rhombohedral SrNiCu2Ga4 (#166), (10-10) surface, 4.7 Å thick
functional: BEEF-vdW
remark: doubtful: it includes the strain energy of another functional's geometry
E_surf: 0.8 J m-2

monoclinic SrY2F8 (#5), (001) surface, 15.4 Å thick
functional: r2SCAN+SOC
remark: doubtful: it includes the strain energy of another functional's geometry
E_surf: 0.6 J m-2